Relaxed structures from a DFT study of these cases:
- an O vacancy with added H near the interface of amorphous ZrO2 on amorphous SiO2
- an O vacancy near the interface of amorphous ZrO2 on amorphous SiO2

They can include metastable forms and reference structures, such as a clean host or a free molecule. Learned potentials proposed many of the starting structures, and made any amorphous part.

A periodic cell (HO149Si35Zr40, charge +3), relaxed in r2SCAN:
225
Lattice="11 0 0 0 11 0 0 0 24.5741" pbc="T T T"
Zr 7.995 7.401 0.008
Si 7.961 2.41 0.135
O 6.98 3.718 0.08
Zr 3.217 10.799 0.2
O 0.66 8.699 0.427
O 1.145 3.313 0.546
O 7.02 1.288 0.926
Zr 4.293 7.612 0.881
O 9.279 2.845 1.019
Zr 10.597 4.723 1.103
O 6.207 8.046 1.213
Zr 10.737 10.347 1.213
O 1.547 0.301 1.292
O 8.694 5.898 1.391
O 8.993 8.755 1.355
Zr 7.233 10.105 1.454
O 3.945 0.889 1.847
O 9.043 0.182 2.017
Zr 2.236 2.185 2.03
O 3.265 9.229 1.975
O 0.627 5.978 2.303
O 4.2 3.377 2.459
O 3.447 6.707 2.526
Zr 5.683 1.973 2.613
O 0.203 9.175 2.944
O 5.798 10.806 2.929
O 0.244 1.737 2.976
O 7.377 3.069 2.966
Zr 7.835 5.06 3.05
Zr 9.264 1.984 3.07
O 9.79 4.233 3.189
Zr 1.696 7.754 3.24
O 7.52 9.163 3.301
O 1.768 3.685 3.445
Zr 9.345 8.326 3.38
Zr 3.698 10.494 3.52
O 5.906 5.496 3.645
Zr 3.887 5.03 3.659
O 2.613 1.117 3.949
Zr 0.362 5.104 4.331
O 8.293 6.673 4.27
O 8.179 0.676 4.381
O 10.925 7.208 4.453
O 5.472 1.703 4.624
O 2.705 8.844 4.632
O 2.189 6.05 4.7
Zr 6.7 10.172 4.836
Zr 1.144 2.12 4.952
O 9.983 2.45 5.206
O 9.237 9.148 5.322
O 4.681 10.258 5.29
O 3.914 3.893 5.438
O 0.29 0.272 5.541
O 7.503 4.429 5.539
O 6.172 8.262 5.536
Zr 6.536 6.266 5.635
O 4.464 6.373 5.677
O 1.243 3.916 5.929
O 10.143 5.38 5.987
Zr 9.251 0.473 6.068
Zr 4.185 8.431 6.243
Zr 4.537 2.136 6.275
Zr 9.843 7.406 6.263
O 2.476 1.559 6.627
Zr 9.003 3.75 6.574
Zr 2.776 5.222 6.655
O 7.346 10.701 6.753
O 8.067 6.814 7.088
Zr 0.977 10.267 7.084
O 0.469 8.247 7.168
O 8.492 1.897 7.279
O 2.8 9.541 7.529
O 4.859 0.598 7.695
O 6.026 2.81 7.68
O 3.379 6.923 7.809
O 9.998 10.517 7.797
O 1.214 5.7 8.037
O 3.48 3.773 8.086
O 5.149 8.829 8.06
O 5.876 5.784 8.218
Zr 6.872 0.9 8.271
Zr 2.06 2.206 8.527
O 9.093 4.446 8.485
O 0.318 3.052 8.557
O 1.2 0.364 8.752
Zr 1.689 7.646 8.776
Zr 7.915 6.138 9.034
Zr 4.038 10.386 9.134
Zr 5.299 3.998 9.171
Zr 10.996 4.788 9.437
O 9.892 6.742 9.361
Zr 4.934 7.379 9.411
O 8.385 1.179 9.799
O 3.433 1.429 9.8
O 6.966 7.707 9.839
O 6.094 10.552 9.768
Zr 10.293 10.875 9.8
O 3.234 8.505 9.865
O 0.467 9.086 9.864
O 7.078 4.624 10.168
O 5.773 2.53 10.547
O 1.146 6.547 10.496
O 4.201 5.485 10.565
Zr 8.059 2.925 10.82
O 9.14 9.41 10.831
O 1.485 4.047 10.946
Zr 10.433 7.756 11.042
O 0.008 1.153 11.098
O 9.86 3.83 11.102
Zr 7.112 9.407 11.14
H 4.71 5.563 11.389
O 5.166 8.31 11.426
O 3.981 10.598 11.482
Zr 4.258 1.599 11.711
O 8.864 6.664 11.826
Zr 0.319 2.763 12.15
Zr 1.972 5.64 12.203
Si 4.225 9.245 12.364
O 7.291 10.886 12.403
O 2.505 2.13 12.613
O 7.937 2.411 12.688
O 0.54 7.074 12.812
O 2.855 8.674 13.015
O 7.217 8.138 13.1
O 5.488 1.583 13.227
Si 7.062 1.194 13.332
Si 8.335 6.948 13.309
O 3.513 5.981 13.407
O 0.935 4.459 13.567
O 5.174 9.628 13.644
O 0.387 1.873 13.951
O 2.197 10.926 14.022
Si 1.942 1.501 14.061
O 7.739 5.699 14.123
O 9.478 7.706 14.187
Si 0.054 7.444 14.353
Si 6.226 8.623 14.356
Si 2.268 9.378 14.388
O 0.806 8.801 14.733
O 7.525 0.914 14.838
Si 4.391 6.044 14.776
O 5.484 7.26 14.762
O 9.664 4.183 14.902
O 5.058 4.572 14.917
Si 0.222 4.614 15.071
O 2.801 2.191 15.205
O 0.38 6.219 15.33
Si 8.292 4.878 15.433
O 7.201 9.355 15.405
O 3.236 9.124 15.631
Si 7.822 10.79 15.943
O 7.213 3.831 16.028
O 3.57 6.292 16.156
Si 5.603 3.814 16.261
O 0.805 3.864 16.348
O 9.394 10.854 16.343
O 5.048 2.305 16.46
Si 3.5 1.873 16.635
O 8.665 5.948 16.589
O 3.241 0.345 17.009
O 0.462 1.317 17.116
Si 3.48 9.769 17.095
O 7.076 0.117 17.325
Si 1.061 2.786 17.543
O 5.007 9.589 17.493
Si 10.108 0.562 17.63
O 5.002 4.607 17.552
Si 4.282 6.067 17.613
O 2.666 2.727 17.729
O 5.529 7.057 17.867
Si 8.957 5.795 18.179
O 2.554 8.999 18.152
Si 6.245 10.17 18.314
O 9.242 1.709 18.404
O 9.009 4.239 18.534
O 10.288 6.604 18.588
O 3.183 6.428 18.742
O 7.079 8.881 18.831
O 10.348 10.435 18.766
O 0.355 3.202 18.936
O 7.775 6.372 19.07
Si 6.549 7.372 19.076
Si 9.764 3.012 19.223
Si 2.653 7.872 19.311
O 5.856 0.068 19.592
O 1.21 7.696 19.928
Si 10.684 7.248 20.018
Si 9.805 10.157 20.271
O 9.817 8.553 20.448
O 5.891 7.131 20.526
O 3.643 8.429 20.485
O 8.32 10.723 20.577
Si 6.878 0.42 20.79
O 9.481 2.913 20.818
O 7.04 2.014 20.92
O 10.491 6.138 21.201
O 10.804 10.924 21.304
Si 4.641 7.571 21.429
Si 8.162 2.826 21.75
O 3.801 6.303 21.967
O 7.602 4.289 22.14
O 6.173 10.903 22.15
Si 0.334 0.367 22.747
Si 10.651 6.591 22.748
O 1.01 7.531 22.714
O 5.279 8.451 22.656
O 0.905 1.9 22.757
O 5.06 4.216 22.942
O 2.465 4.145 22.957
Si 3.747 5.151 23.108
O 1.631 10.317 23.099
O 8.405 2.055 23.184
O 9.383 7.451 23.227
Si 6.037 9.757 23.239
Si 6.566 4.622 23.344
Si 1.867 2.831 23.68
Si 1.518 8.706 23.658
O 10.771 5.39 23.843
O 6.681 6.159 23.761
O 10.336 0.089 23.964
O 7.456 9.413 23.958
O 3.089 8.679 24.077
O 3.006 1.84 24.305
O 3.793 5.922 24.532
O 5.21 10.305 24.55

A periodic cell (HO149Si35Zr40, net moment 1 μB), relaxed in r2SCAN:
225
Lattice="11 0 0 0 11 0 0 0 24.5741" pbc="T T T"
O 7.045 3.717 0.077
Zr 8.05 7.371 0.109
Si 8.003 2.398 0.194
Zr 3.296 10.78 0.241
O 0.772 8.722 0.518
O 1.224 3.297 0.554
O 7.039 1.279 0.93
Zr 4.33 7.589 0.917
O 9.313 2.824 1.084
Zr 10.62 4.659 1.177
O 6.247 8.004 1.217
O 1.606 0.306 1.275
Zr 10.79 10.383 1.322
O 9.045 8.754 1.379
O 8.718 5.897 1.518
Zr 7.259 10.104 1.48
O 3.982 0.884 1.89
O 3.371 9.257 1.942
O 9.033 0.163 2.02
Zr 2.251 2.154 2.097
O 0.644 5.928 2.314
O 4.179 3.367 2.519
O 3.451 6.693 2.514
Zr 5.68 1.961 2.735
O 0.213 1.564 2.971
O 7.39 3.042 3.006
O 0.204 9.162 2.994
O 5.841 10.787 2.959
Zr 9.263 1.932 3.143
O 9.822 4.171 3.247
Zr 7.869 5.031 3.222
Zr 1.676 7.7 3.259
O 7.518 9.09 3.286
O 1.643 3.585 3.45
Zr 9.342 8.275 3.402
Zr 3.735 10.469 3.556
Zr 3.938 5.042 3.726
O 5.938 5.47 3.709
O 2.58 1.052 3.975
O 8.171 0.613 4.392
Zr 0.368 5.054 4.393
O 8.36 6.653 4.386
O 10.929 7.166 4.463
O 2.725 8.805 4.57
O 5.364 1.694 4.673
O 2.189 6.026 4.675
Zr 6.718 10.05 4.89
Zr 1.136 2.033 5.036
O 9.993 2.369 5.232
O 9.194 9.123 5.315
O 4.717 10.162 5.282
O 3.841 3.847 5.395
O 7.628 4.404 5.527
O 6.164 8.126 5.521
O 0.276 0.182 5.623
O 4.45 6.266 5.678
Zr 6.519 6.166 5.83
O 1.236 3.898 5.899
Zr 9.213 0.379 6.109
O 10.169 5.352 6.104
Zr 4.141 8.348 6.244
Zr 9.81 7.369 6.283
Zr 4.459 2.143 6.414
O 2.39 1.556 6.716
Zr 9.076 3.652 6.664
Zr 2.768 5.153 6.688
O 7.314 10.644 6.76
O 8.409 1.842 7.243
O 8.061 6.815 7.158
O 0.456 8.143 7.173
Zr 0.931 10.2 7.204
O 2.783 9.553 7.473
O 4.867 0.554 7.636
O 5.943 2.867 7.683
O 3.271 6.946 7.686
O 9.897 10.379 7.811
O 3.432 3.663 8.027
O 5.124 8.75 7.979
O 1.236 5.559 8.094
O 5.885 5.708 8.124
O 0.082 3.032 8.188
Zr 6.784 0.935 8.299
O 8.845 4.253 8.608
Zr 1.894 2.218 8.664
O 1.016 0.397 8.811
Zr 1.63 7.489 8.83
Zr 7.818 6.064 9.071
Zr 4.076 10.237 9.114
Zr 5.171 3.985 9.305
Zr 10.872 4.646 9.365
O 9.836 6.535 9.37
Zr 4.865 7.369 9.468
O 3.417 1.347 9.714
O 6.182 10.518 9.723
O 8.454 1.16 9.75
O 0.397 8.959 9.768
Zr 10.147 10.782 9.819
O 6.924 7.613 9.922
O 3.122 8.41 9.852
O 3.923 5.589 10.18
O 5.935 2.276 10.266
O 6.899 4.642 10.304
O 1.471 3.582 10.471
O 1.117 6.287 10.605
Zr 8.025 2.919 10.706
O 9.059 9.294 10.812
O 9.878 3.762 11.052
Zr 10.409 7.678 11.062
Zr 7.026 9.348 11.131
O 10.911 0.965 11.183
H 3.981 3.6 11.22
O 5.119 8.243 11.55
O 3.958 10.546 11.474
Zr 4.251 1.607 11.576
Zr 2.551 5.149 11.617
O 8.922 6.639 12.032
Zr 0.28 2.642 12.075
O 7.319 10.873 12.343
Si 4.205 9.252 12.425
O 2.441 1.96 12.529
O 7.963 2.396 12.59
O 0.403 7.745 12.751
O 5.507 1.627 13.094
Si 7.064 1.191 13.224
O 1.022 4.38 13.203
O 3.511 5.887 13.199
O 7.264 8.207 13.192
O 2.917 8.666 13.207
Si 8.379 7.034 13.48
O 5.2 9.728 13.653
O 0.361 1.867 13.935
Si 1.91 1.458 14.014
O 2.102 10.89 14.157
O 7.705 5.829 14.318
Si 0.07 7.588 14.313
Si 6.18 8.661 14.361
O 9.668 4.173 14.487
O 9.463 7.76 14.452
Si 4.34 6.032 14.578
O 5.378 7.296 14.64
Si 2.309 9.361 14.552
Si 0.26 4.592 14.66
O 7.485 0.909 14.76
O 5.08 4.6 14.806
O 0.462 6.167 14.945
O 2.812 2.217 15.097
O 0.921 8.73 15.066
Si 8.404 4.769 15.334
O 7.064 9.378 15.515
O 3.361 9.26 15.771
O 7.238 3.802 15.947
Si 7.681 10.85 15.944
O 0.711 3.87 16.033
O 3.481 6.277 15.951
Si 5.621 3.904 16.173
O 9.228 10.9 16.45
O 4.966 2.448 16.485
Si 3.411 2.01 16.581
O 9.096 5.508 16.592
O 3.102 0.512 17.065
O 0.324 1.425 17.066
Si 3.36 9.941 17.232
O 6.85 0.295 17.251
Si 0.911 2.939 17.333
O 5.087 4.823 17.421
Si 4.221 6.21 17.402
O 2.515 2.918 17.586
O 5.346 7.35 17.645
Si 10.017 0.65 17.658
O 4.782 9.839 17.907
Si 8.943 5.732 18.174
O 2.365 9.112 18.195
O 9.159 1.803 18.445
Si 6.178 10.391 18.388
O 3.116 6.511 18.549
O 7.645 6.571 18.483
O 0.179 3.461 18.688
O 10.226 6.545 18.703
Si 6.454 7.545 18.809
O 7.029 9.06 18.753
O 10.364 10.56 18.807
O 8.729 4.334 18.943
Si 9.698 3.101 19.266
Si 2.603 7.9 19.253
O 5.969 0.283 19.698
O 1.22 7.607 19.964
Si 10.679 7.226 20.087
O 5.898 7.152 20.282
Si 9.875 10.195 20.312
O 3.639 8.4 20.411
O 9.864 8.586 20.439
O 8.399 10.755 20.653
Si 7 0.517 20.9
O 9.671 2.876 20.884
O 7.202 2.102 21.015
O 10.481 6.154 21.295
Si 4.713 7.572 21.302
O 10.897 10.907 21.354
Si 8.357 2.866 21.84
O 3.935 6.287 21.902
O 7.803 4.338 22.203
O 6.29 10.985 22.242
O 5.388 8.504 22.466
Si 0.416 0.345 22.811
O 0.99 1.879 22.794
Si 10.672 6.591 22.847
O 1.05 7.505 22.8
O 5.193 4.223 22.871
O 2.584 4.118 22.953
Si 3.866 5.144 23.066
O 1.706 10.288 23.133
Si 6.116 9.74 23.225
O 8.546 2.071 23.256
Si 6.681 4.635 23.346
O 9.435 7.488 23.309
Si 1.973 2.813 23.707
O 6.758 6.173 23.747
Si 1.587 8.688 23.726
O 10.763 5.366 23.91
O 10.413 0.055 24.016
O 7.504 9.364 23.97
O 3.176 8.634 24.063
O 3.113 1.811 24.289
O 3.902 5.912 24.483
O 5.266 10.249 24.532

A periodic cell (HO149Si35Zr40, charge +2, net moment 1 μB), relaxed in r2SCAN:
225
Lattice="11 0 0 0 11 0 0 0 24.5741" pbc="T T T"
Zr 7.989 7.395 0.031
Si 7.954 2.414 0.132
O 6.978 3.722 0.057
Zr 3.223 10.801 0.201
O 0.671 8.715 0.443
O 1.138 3.316 0.543
O 7.009 1.297 0.917
Zr 4.285 7.614 0.882
O 9.272 2.846 1.012
Zr 10.575 4.717 1.117
O 6.199 8.044 1.193
Zr 10.737 10.368 1.234
O 1.55 0.31 1.274
O 8.996 8.768 1.341
O 8.675 5.924 1.445
Zr 7.231 10.119 1.448
O 3.946 0.9 1.842
O 3.285 9.252 1.946
O 9.025 0.189 2.001
Zr 2.23 2.186 2.034
O 0.627 5.961 2.288
O 4.188 3.389 2.469
O 3.439 6.72 2.522
Zr 5.674 1.983 2.626
O 0.189 9.183 2.943
O 5.799 10.807 2.922
O 0.223 1.701 2.96
O 7.367 3.081 2.961
Zr 9.251 1.987 3.073
Zr 7.826 5.074 3.134
O 9.789 4.223 3.189
Zr 1.675 7.75 3.235
O 7.505 9.145 3.275
O 1.728 3.66 3.444
Zr 9.329 8.315 3.361
Zr 3.701 10.496 3.516
Zr 3.897 5.047 3.678
O 5.899 5.513 3.68
O 2.592 1.104 3.93
Zr 0.361 5.089 4.333
O 8.317 6.689 4.323
O 8.164 0.674 4.363
O 10.923 7.201 4.425
O 5.444 1.702 4.616
O 2.692 8.85 4.596
O 2.178 6.048 4.691
Zr 6.697 10.138 4.833
Zr 1.137 2.101 4.958
O 9.98 2.445 5.195
O 9.218 9.163 5.289
O 4.683 10.233 5.277
O 3.893 3.891 5.423
O 0.281 0.258 5.546
O 7.537 4.441 5.496
O 6.157 8.218 5.505
Zr 6.508 6.247 5.746
O 4.43 6.354 5.683
O 1.232 3.903 5.923
O 10.146 5.374 5.99
Zr 9.237 0.456 6.051
Zr 9.82 7.404 6.228
Zr 4.152 8.412 6.233
Zr 4.541 2.142 6.295
O 2.473 1.546 6.616
Zr 9.008 3.742 6.578
Zr 2.765 5.204 6.663
O 7.334 10.696 6.728
O 8.077 6.845 7.1
O 0.427 8.237 7.148
Zr 0.944 10.255 7.104
O 8.494 1.891 7.256
O 2.746 9.475 7.522
O 4.862 0.644 7.685
O 6.047 2.855 7.659
O 3.38 6.89 7.829
O 9.954 10.501 7.793
O 1.198 5.691 8.022
O 5.133 8.841 7.98
O 3.487 3.756 8.074
O 5.932 5.76 8.112
Zr 6.861 0.912 8.253
Zr 2.079 2.16 8.533
O 9.082 4.429 8.492
O 0.348 3.053 8.565
O 1.134 0.371 8.752
Zr 1.672 7.639 8.752
Zr 7.909 6.147 9.038
Zr 5.306 4.027 9.149
Zr 4.093 10.291 9.136
Zr 0.001 4.78 9.437
O 9.886 6.729 9.365
Zr 4.894 7.418 9.429
O 6.2 10.587 9.732
O 8.426 1.229 9.782
O 3.409 1.419 9.833
O 6.953 7.699 9.845
O 0.436 9.081 9.838
Zr 10.254 10.887 9.799
O 3.173 8.464 9.883
O 7.056 4.656 10.181
O 5.787 2.522 10.504
O 1.135 6.533 10.485
O 4.188 5.476 10.593
Zr 8.058 2.943 10.806
O 9.12 9.407 10.836
O 1.496 4.042 10.951
Zr 10.429 7.76 11.029
O 0.007 1.13 11.124
O 9.87 3.831 11.105
Zr 7.08 9.393 11.117
H 4.725 5.57 11.398
O 5.163 8.247 11.515
O 4.074 10.576 11.5
Zr 4.277 1.587 11.689
O 8.867 6.659 11.83
Zr 0.33 2.756 12.14
Zr 1.995 5.644 12.176
Si 4.253 9.233 12.41
O 7.269 10.868 12.403
O 2.525 2.118 12.614
O 7.958 2.392 12.669
O 0.556 7.082 12.801
O 2.854 8.698 13.034
O 7.228 8.133 13.128
O 5.504 1.61 13.225
Si 7.067 1.185 13.316
Si 8.342 6.944 13.312
O 3.508 5.995 13.427
O 0.949 4.464 13.556
O 5.176 9.622 13.711
O 0.406 1.895 13.961
Si 1.959 1.517 14.064
O 7.748 5.689 14.127
O 2.197 10.94 14.063
O 9.489 7.688 14.195
Si 0.068 7.44 14.34
Si 6.245 8.612 14.382
Si 2.26 9.388 14.402
O 0.798 8.806 14.736
O 7.536 0.904 14.827
Si 4.394 6.046 14.785
O 5.501 7.249 14.799
O 9.68 4.184 14.91
O 5.059 4.573 14.928
Si 0.242 4.616 15.056
O 2.819 2.207 15.211
O 0.4 6.22 15.324
Si 8.306 4.876 15.433
O 7.225 9.342 15.433
O 3.216 9.117 15.654
Si 7.834 10.79 15.939
O 7.224 3.833 16.036
O 3.571 6.287 16.168
Si 5.614 3.819 16.268
O 0.822 3.873 16.344
O 9.405 10.862 16.345
O 5.06 2.31 16.479
Si 3.51 1.882 16.64
O 8.677 5.946 16.594
O 3.246 0.353 17.017
O 0.473 1.327 17.118
Si 3.48 9.776 17.103
O 7.088 0.124 17.322
Si 1.07 2.798 17.538
O 5.012 9.599 17.488
Si 10.119 0.571 17.628
O 5.019 4.615 17.563
Si 4.288 6.07 17.619
O 2.674 2.734 17.736
O 5.53 7.068 17.871
Si 8.963 5.799 18.182
O 2.562 9.013 18.173
Si 6.251 10.18 18.307
O 9.252 1.717 18.4
O 9.004 4.246 18.551
O 10.297 6.601 18.597
O 3.191 6.433 18.75
O 7.077 8.891 18.836
O 10.363 10.446 18.766
O 0.359 3.216 18.93
O 7.783 6.388 19.068
Si 6.551 7.38 19.078
Si 9.771 3.018 19.224
Si 2.66 7.876 19.321
O 5.859 0.079 19.584
O 1.216 7.692 19.938
Si 10.688 7.249 20.027
Si 9.814 10.165 20.269
O 9.824 8.561 20.441
O 5.891 7.129 20.525
O 3.649 8.435 20.493
O 8.326 10.729 20.562
Si 6.884 0.424 20.782
O 9.492 2.909 20.819
O 7.048 2.017 20.911
O 10.484 6.146 21.211
O 10.806 10.93 21.306
Si 4.645 7.571 21.434
Si 8.168 2.826 21.747
O 3.797 6.306 21.965
O 7.604 4.29 22.122
O 6.183 10.899 22.138
O 0.995 7.533 22.73
O 5.287 8.454 22.652
Si 0.335 0.368 22.755
O 0.903 1.902 22.758
Si 10.63 6.599 22.763
O 5.062 4.222 22.921
O 2.462 4.147 22.953
Si 3.746 5.151 23.105
O 1.63 10.317 23.094
O 8.405 2.056 23.179
O 9.366 7.467 23.228
Si 6.046 9.759 23.236
Si 6.569 4.626 23.327
Si 1.865 2.833 23.684
O 6.689 6.162 23.741
Si 1.515 8.711 23.668
O 10.735 5.393 23.852
O 10.335 0.086 23.966
O 7.459 9.415 23.955
O 3.092 8.675 24.063
O 3.009 1.846 24.296
O 3.797 5.917 24.527
O 5.215 10.319 24.534

A periodic cell (HO149Si35Zr40, charge +1), relaxed in r2SCAN:
225
Lattice="11 0 0 0 11 0 0 0 24.5741" pbc="T T T"
O 6.991 3.731 0.042
Zr 7.996 7.398 0.035
Si 7.954 2.416 0.132
Zr 3.234 10.805 0.212
O 0.678 8.725 0.439
O 1.147 3.316 0.54
O 7.005 1.306 0.912
Zr 4.284 7.612 0.892
O 9.276 2.846 1.004
Zr 10.572 4.717 1.121
O 6.201 8.039 1.177
Zr 10.743 10.379 1.239
O 1.555 0.319 1.264
O 9.004 8.772 1.331
O 8.673 5.925 1.439
Zr 7.236 10.132 1.446
O 3.945 0.907 1.85
O 3.303 9.264 1.939
O 9.024 0.196 1.981
Zr 2.228 2.189 2.049
O 0.622 5.961 2.279
O 4.178 3.392 2.484
O 3.435 6.723 2.523
Zr 5.67 1.989 2.652
O 0.191 9.192 2.935
O 5.801 10.811 2.924
O 0.221 1.683 2.953
O 7.366 3.085 2.955
Zr 9.251 1.991 3.073
Zr 7.821 5.083 3.15
O 9.788 4.222 3.179
Zr 1.674 7.755 3.243
O 7.505 9.143 3.255
O 1.708 3.656 3.443
Zr 9.329 8.313 3.352
Zr 3.702 10.498 3.529
Zr 3.896 5.055 3.704
O 5.894 5.507 3.689
O 2.59 1.107 3.942
O 8.166 0.674 4.34
Zr 0.355 5.094 4.332
O 8.335 6.694 4.304
O 10.929 7.214 4.417
O 5.426 1.715 4.628
O 2.691 8.858 4.581
O 2.168 6.055 4.688
Zr 6.694 10.116 4.832
Zr 1.133 2.102 4.974
O 9.987 2.446 5.176
O 9.212 9.174 5.266
O 4.685 10.223 5.275
O 3.854 3.889 5.43
O 7.566 4.454 5.477
O 6.145 8.194 5.47
O 0.284 0.254 5.561
O 4.412 6.341 5.684
Zr 6.5 6.238 5.787
O 1.208 3.912 5.915
Zr 9.236 0.442 6.034
O 10.145 5.399 5.987
Zr 9.838 7.431 6.227
Zr 4.522 2.149 6.322
Zr 4.147 8.4 6.254
Zr 9.03 3.75 6.572
O 2.442 1.548 6.654
Zr 2.744 5.212 6.68
O 7.331 10.703 6.695
O 8.086 6.906 7.079
O 0.431 8.264 7.148
O 8.494 1.902 7.211
Zr 0.943 10.289 7.152
O 2.743 9.482 7.538
O 4.859 0.649 7.658
O 6.013 2.896 7.668
O 3.377 6.885 7.841
O 9.909 10.486 7.786
O 5.162 8.815 7.947
O 1.174 5.72 8.003
O 5.982 5.733 8.017
O 3.455 3.762 8.099
Zr 6.856 0.962 8.205
O 0.354 3.09 8.532
O 9.066 4.428 8.488
Zr 2.067 2.147 8.581
O 1.028 0.426 8.771
Zr 1.677 7.666 8.759
Zr 7.901 6.153 8.993
Zr 5.271 4.094 9.16
Zr 4.21 10.226 9.153
O 9.872 6.734 9.347
Zr 10.996 4.795 9.431
Zr 4.896 7.407 9.485
O 8.426 1.315 9.748
O 6.282 10.682 9.669
O 0.411 9.096 9.829
Zr 10.159 10.885 9.807
O 3.379 1.312 9.854
O 6.958 7.654 9.884
O 3.172 8.479 9.894
O 7.018 4.695 10.177
O 5.729 2.563 10.515
O 1.124 6.529 10.469
O 4.076 5.457 10.73
Zr 8.032 2.981 10.804
O 9.047 9.384 10.802
O 1.485 4.019 10.92
Zr 10.389 7.778 11.01
O 9.86 3.834 11.099
Zr 6.92 9.369 11.073
O 10.947 1.107 11.15
H 4.654 5.589 11.5
O 4.266 10.499 11.504
O 5.123 8.069 11.645
Zr 4.3 1.552 11.676
O 8.886 6.622 11.842
Zr 0.316 2.746 12.12
Zr 2.024 5.64 12.133
O 7.246 10.849 12.377
Si 4.272 9.165 12.456
O 2.533 2.084 12.594
O 7.936 2.383 12.655
O 0.57 7.094 12.776
O 2.827 8.733 13.038
O 5.497 1.596 13.241
O 7.238 8.111 13.15
Si 7.061 1.155 13.291
Si 8.349 6.927 13.31
O 0.956 4.457 13.523
O 3.463 6.021 13.481
O 5.173 9.578 13.768
O 0.413 1.917 13.962
Si 1.963 1.529 14.054
O 7.748 5.672 14.13
O 2.176 10.951 14.106
O 9.498 7.659 14.201
Si 0.082 7.427 14.313
Si 6.266 8.576 14.405
Si 2.239 9.396 14.415
O 0.783 8.801 14.743
O 7.552 0.876 14.802
Si 4.379 6.046 14.811
O 5.517 7.22 14.848
O 9.69 4.175 14.903
O 5.042 4.567 14.946
Si 0.257 4.608 15.023
O 2.833 2.218 15.201
O 0.421 6.208 15.3
Si 8.316 4.864 15.428
O 7.246 9.315 15.457
O 3.194 9.108 15.666
Si 7.846 10.776 15.924
O 7.229 3.827 16.037
O 3.567 6.281 16.204
Si 5.62 3.818 16.274
O 0.83 3.871 16.323
O 9.415 10.856 16.343
O 5.065 2.31 16.494
Si 3.513 1.883 16.631
O 8.69 5.928 16.596
O 3.248 0.356 17.017
O 0.478 1.329 17.111
Si 3.483 9.777 17.102
O 7.099 0.131 17.307
Si 1.073 2.804 17.521
O 5.019 9.606 17.476
Si 10.126 0.571 17.621
O 5.043 4.617 17.58
Si 4.301 6.066 17.64
O 2.675 2.736 17.728
O 5.535 7.076 17.885
Si 8.97 5.795 18.184
O 2.58 9.017 18.189
Si 6.26 10.189 18.29
O 9.258 1.718 18.393
O 8.994 4.246 18.574
O 10.31 6.59 18.601
O 3.21 6.43 18.78
O 7.087 8.902 18.828
O 10.378 10.452 18.764
O 0.361 3.226 18.913
O 7.796 6.404 19.066
Si 6.563 7.394 19.081
Si 9.776 3.016 19.222
Si 2.674 7.878 19.334
O 5.871 0.087 19.569
O 1.225 7.693 19.939
Si 10.697 7.247 20.028
Si 9.827 10.167 20.265
O 9.833 8.562 20.431
O 5.907 7.145 20.531
O 3.657 8.441 20.507
O 8.338 10.73 20.554
Si 6.894 0.422 20.772
O 9.508 2.892 20.818
O 7.06 2.015 20.902
O 10.491 6.149 21.215
O 10.818 10.93 21.304
Si 4.658 7.576 21.443
Si 8.181 2.819 21.744
O 3.812 6.307 21.963
O 7.619 4.287 22.105
O 6.19 10.894 22.124
O 1.002 7.537 22.73
O 5.296 8.459 22.657
Si 0.349 0.369 22.754
O 0.917 1.903 22.753
Si 10.636 6.605 22.768
O 5.077 4.224 22.905
O 2.476 4.146 22.951
Si 3.76 5.149 23.104
O 1.644 10.318 23.087
O 8.406 2.052 23.177
O 9.372 7.476 23.226
Si 6.056 9.766 23.236
Si 6.585 4.631 23.311
Si 1.878 2.832 23.687
O 6.708 6.168 23.711
Si 1.525 8.716 23.668
O 10.738 5.396 23.85
O 10.346 0.088 23.96
O 7.469 9.422 23.951
O 3.101 8.673 24.062
O 3.025 1.844 24.286
O 3.814 5.913 24.525
O 5.227 10.336 24.527
